BiGa2S4 [P4/nnc, No. 126] by hybrid DFT (HSE06) => calculated least direct gap 3.43 eV
ThSc2Co9 [R-3m, No. 166], (11-20) slab by DFT (r2SCAN) => work function 3.9 eV
Y3Te2Se2 [C2/m], (201) surface by r2SCAN+rVV10 => surface energy 0.6 J/m2
K3Mo2Br9 [P63/m, No. 176] by r2SCAN+U+rVV10 with independent particles and r2SCAN+U+rVV10's gap, at long wavelengths => long-wave birefringence by independent particles 0.018, long-wave refractive index by independent particles 1.96
NaTbO2 [I41/amd, No. 141], (001) slab by DFT (r2SCAN) => surface energy 0.9 J/m2
NbWB [Cmcm, No. 63] by DFT-PBEsol => formation energy -0.5 eV/atom
Ag4HgGe2S7 [Cc, No. 9], (110) slab by DFT (r2SCAN) => surface energy 0.3 J/m2
HfTaC2 [I41/amd] by DFT (r2SCAN) => bulk modulus 293 GPa
BaLaCuTe3 [Pnma, No. 62] by AMSET without the carriers' screening of phonons (r2SCAN's bands fitted to HSE06's, with spin-orbit coupling) => mobility of electrons at 900 K by AMSET 11 cm²/(V s), peak power factor with electrons at 900 K by AMSET 4.5 μW/(cm K²), Seebeck coefficient with 10¹⁹ electrons per cm³ at 900 K by AMSET -356 μV/K, peak figure of merit with electrons at 900 K for an assumed lattice 0.32, mobility of electrons at 900 K by AMSET along the second-best axis 7 cm²/(V s), rate at which polar phonons scatter electrons in the pure crystal at 900 K 318.2 per ps
Ruddlesden-Popper Ca4Ti3O10 by hybrid DFT (HSE06) => magnetic moment 0.0 μB/atom
copper zinc silicon selenide (Cu2ZnSiSe4) [Pmn21, No. 31] by hybrid DFT (HSE06) => magnetic moment 0.0 μB/atom
KAuS2 [P4/mbm] by the Bethe-Salpeter equation (on r2SCAN's bands) => binding energy of the lowest singlet exciton by the Bethe-Salpeter equation 0.536 eV, height of the lowest singlet exciton above the lowest triplet 196.9 meV, separation of the lowest singlet from the first that isn't dark 177 meV
MgZnS2 [I-42d, No. 122] by r2SCAN+rVV10, without spin-orbit coupling, at 300 K => density-of-states mass of the electrons 0.24 mₑ, density-of-states mass of the holes 2.94 mₑ
YCrO3 [Pnma] by Boltzmann equation in r2SCAN => share of the lattice thermal conductivity that is tunnelling between modes at 300 K by the Boltzmann equation in r2SCAN 3.91 %, mean width of the phonons, as a share of their frequency, in r2SCAN at 300 K 1.4 %
Mo4GaAlC2 [P-6m2, No. 187], (10-11) slab by DFT (r2SCAN) => surface energy 2.0 J/m2
GaSnO2 [R-3m, No. 166] by DFT (r2SCAN) => shear modulus 62 GPa, Young's modulus 163 GPa